Ir(CH2CHCH2)(CO)3* dissociation into Ir(CH2CHCH2)(CO)2* and CO* on O-precovered Ir(211) (7.7 O/nm²), 1.82 nm² cell | harmonic transition-state theory on RPBE//rev-vdW-DF2 (remark: an adsorbed state may be short-lived; it may split as it lands; may be too fast, as any rise to the separated fragments isn't counted; the reactant is unbound in this method, so this means little) | log10 of the rate constant of the forward reaction in s⁻¹ at 200 °C 8.1 | log10 of the rate constant of the forward reaction in s⁻¹ at 300 °C 8.9 | log10 of the rate constant of the forward reaction in s⁻¹ at 400 °C 9.5
SiC [F-43m], interstitial N at the C core of the Lomer edge dislocation, Burgers vector 1/2⟨110⟩, line along ⟨110⟩, glide plane (001), core structure: 5/7 ring, one defect per 12.3 Å of line | HSE06 on r2SCAN geometries (remark: the same calculation in r2SCAN missed its lab check in Si; may be much too strong, as the cell's other dislocations add to the shear; the core shifts or is rebuilt, so it depends on the defects' spacing; the crystal between the cell's cores is strongly sheared) | defect–dislocation binding energy at E_F = E_V + 0.34 eV, positive for attraction 2.66 eV | defect–dislocation binding energy at E_F = E_V + 2.18 eV, positive for attraction 3.58 eV
amorphous phase of In-Ga-Zn-O with 1:2:1 cation stoichiometry, H atom (neighbours Ga at 1.58 Å (which has 3 O), Ga at 1.98 Å (4 O); nearest O at 2.35 and 2.54 Å) at an O vacancy with one H 2.4 Å away (charge -1; as H on metal; the missing O was bonded to 3 Ga; the metals nearest to the vacant site are Ga at 1.4 Å, Zn at 2.0 Å, Ga at 2.3 Å, Zn at 3.0 Å and Ga at 3.2 Å) | r2SCAN (remark: such values missed their lab check, which had only other elements; a learned potential made the glass; metals trap two of the electrons, and in HSE06 such forms are almost never as stable as charge +1) | ²H quadrupole coupling constant C_Q 0.071 MHz | asymmetry parameter η of the electric field gradient tensor 0.32
single Pb atom on S-deficient freestanding monolayer 1T-TiS2, one S atom removed from the top surface | RPBE on r2SCAN+rVV10 geometries (remark: not checked against measurements; assumes that the spin changes freely) | energy barrier for penetration through the sheet from above, measured from the landing site 3.66 eV | through-sheet diffusion barrier from below, starting at the landing site 3.61 eV
GeSe in the amorphous state, reaction Ge-Ge + H2O → Ge-OH + H-Ge of one molecule with one Ge-Ge bond, at one 2.5 Å bond picked as typical, with the attacked Ge bonded to 2 Se and 2 Ge, and the leaving Ge to 2 Se and 2 Ge at angles of 92°, 99° and 144° to the bond, at the transition state | r2SCAN+rVV10 (remark: a learned potential made the glass) | net atomic charge on the attacked Ge (Bader) 0.99 e | leaving Ge Bader charge 0.57 e | Bader charge on the O atom of the molecule -1.21 e | partial charge (Bader) on the transferred H 0.15 e
palladium at the Σ9 (221)[1-10] symmetric tilt grain boundary in bcc molybdenum, one solute atom per 0.89 nm² | r2SCAN (remark: this method missed its lab check) | segregation energy at the most stable site, relative to a substitutional site in bulk Mo (negative = favorable segregation) -1.51 eV
adsorbate-free Nb(110) surface, ordered monolayer of the carboxylic acid C13H26O2 (R-COOH → RCOO* + ½ H2, R = dodecyl), 5.21 molecules per nm², 2 per cell | rev-vdW-DF2 (remark: this kind of calculation missed its lab check; such changes were mostly too negative; a carboxylate has bent over, and binds through its carbon too) | work function change upon coating -1.15 eV
second transition state in the aqueous cleavage of the Si-N bond of Si(NHSiH3)2(OH)-NHSiH3 (a cluster model of silicon nitride) by F⁻ with NH4⁺, 3 further explicit waters, etchant at 1 mol/L, its parts already together, associative path; at this point: H transfer | B3LYP-D4/C-PCM | Si–N(leaving group) distance 1.828 Å | imaginary frequency (absolute value) 988 cm⁻¹
amorphous oxide of In and Zn in the atomic ratio 1:2, Zn atom (bonded to 3 O; to 4 O without the defect; 2.41 Å from the defect) at an O vacancy (charge 0; the missing O was bonded to 1 In and 3 Zn; nearest metals Zn at 1.7 Å, In at 2.4 Å, Zn at 2.4 Å, Zn at 2.7 Å and Zn at 3.0 Å) | r2SCAN (remark: such values missed their lab check; a learned potential made the glass) | ⁶⁷Zn quadrupolar coupling constant C_Q 45.7 MHz | asymmetry parameter η of the electric field gradient tensor 0.30
monoclinic HfO2(001) film with Ti3AlC(001) top and bottom electrodes, Ti atom (bonded to 3 O at 2.17 to 2.39 Å, 2 Al at 2.59 to 3.01 Å and 1 Ti at 3.33 Å; 3.2 Å from the defect's centre; 1.0 Å outside the electrode's outer plane) at F on C's site (2.1 Å into the electrode from the electrode's outer plane) in a stack | LAK ΔSCF on r2SCAN geometries (remark: atoms' shifts narrowly missed their lab check; one small model of the interface; includes a wider rearrangement of the stack; the stack's own moments are left out) | Ti 2p3/2 XPS peak position in binding energy (E_F = 0, calibrated to one measured peak) 454.44 eV | Ti 2p BE shift vs. the mean BE inside the defect-free electrode 0.33 eV
aqueous conversion of [TaO(OH)3(H2O)2] and C6H13NO4 into [Ta(C6H10NO4)(OH)2(H2O)] with elimination of 3 H2O, ligand, in any protonation state: bicinate | PBE0-D3(BJ)/SMD//B3LYP-D4 with no outer waters (remark: not checked against measurements, and ωB97M-V/SMD's mean absolute error on binding constants is 9.3 log units) | log K value for the reaction at 25 °C 10.7
RuTi [Pm-3m, No. 221], Cl bound to the Ti vacancy, Cl next to 8 Ru and 5 Ti | r2SCAN | shortest Cl-Ru interatomic distance 2.46 Å | shortest Cl-Ti interatomic distance 2.74 Å | Cl offset from the closest perfect-lattice Ti position (a vacancy) 0.40 Å